Calculated properties

Within the study of adsorption in HSE06+D4 (starting from r²SCAN+rVV10's structures), the (112̄0) face of UCsF₆ (R3̄) is found to have an adsorption energy E_ads of CO calculated using HSE06 with the D4 dispersion correction of -0.18 eV. The (0 0 1) face of CuTaTi (P4/nmm) was studied in the study of adsorption in HSE06+D4 (starting from r²SCAN's structures), where its adsorption energy E_ads of CO calculated using HSE06 with the D4 dispersion correction equals -1.53 eV. The (1 1 1̄) face of MoK₃Cl₆ (P2₁/c) was studied in the study of adsorption in HSE06+D4 (starting from r²SCAN's structures), where its adsorption energy E_ads of CO calculated using HSE06 with the D4 dispersion correction equals -0.22 eV. The (3 1 2̄) face of Ta₂Ti₃C₄ (C2/m) was studied in the study of adsorption in HSE06+D4 (starting from r²SCAN's structures), where its adsorption energy E_ads of CO calculated using HSE06 with the D4 dispersion correction equals -2.90 eV.